First-principles data

Crystal  Symmetry  Theory  Elastic modulus C44 [GPa]
trigonal SnSrAu₂O₄  P-3m1  MACE-MPA-0 (machine-learned potential)  12.83